DFT results

LaBi2O4I (P4/mmm) by r²SCAN → shear modulus 35 GPa, Young's modulus 90 GPa
CuAg5 (Cmmm) by r²SCAN → shear modulus 30 GPa, Young's modulus 82 GPa
pyrochlore Ca2Ru2O7 by r2SCAN+U → shear modulus 97 GPa, Young's modulus 243 GPa
SmZr2N3 (P63mc) by r²SCAN → shear modulus 146 GPa, Young's modulus 359 GPa
Pb3Ru3O10 (Imm2) by r²SCAN → shear modulus 86 GPa, Young's modulus 215 GPa
SrCuZnGaS4 (P3_1) by r²SCAN → shear modulus 30 GPa, Young's modulus 78 GPa
RbSr3AsI4 (P2_1/m) by r²SCAN → shear modulus 8 GPa, Young's modulus 19 GPa
SrFeO4 (I4_1/amd) by r²SCAN → shear modulus 18 GPa, Young's modulus 49 GPa
Nb7C6 (R-3) by r²SCAN → shear modulus 169 GPa, Young's modulus 414 GPa
MnRuOsSn (F-43m) by r²SCAN → shear modulus 111 GPa, Young's modulus 286 GPa
MnNiAl2 (R-3m) by r²SCAN → shear modulus 63 GPa, Young's modulus 162 GPa
MoAl3 (Immm) by r²SCAN → shear modulus 97 GPa, Young's modulus 239 GPa
Be3B2N4 (P6_3mc) by r²SCAN → shear modulus 243 GPa, Young's modulus 564 GPa
Nb5S2 (I4/mmm) by r2SCAN+D4 → shear modulus 35 GPa, Young's modulus 93 GPa
CaYMg17 (R3m) by r²SCAN → shear modulus 27 GPa, Young's modulus 67 GPa
Ho4Si3B8 (P4/mbm) by r²SCAN → shear modulus 72 GPa, Young's modulus 180 GPa